[HSE06] Hf4Zr3GeO16 (space group P-4m2, no. 115): ΔE_f = -3.35 eV per atom